{"compound": "gas-phase reaction WO(NH2)4 → WO(NH2)3 + NH2", "method": "PBE0-D3(BJ)", "W-N distance to the leaving ligand in the reactant [Å]": 1.984, "total Wiberg-Mayer bond order to the leaving ligand": 0.86, "relaxed force constant of the bond that breaks [N/m]": 323, "Bader charge on the leaving ligand in the reactant [e]": -0.53, "electronic dissociation energy to unrelaxed fragments [kJ/mol]": 405}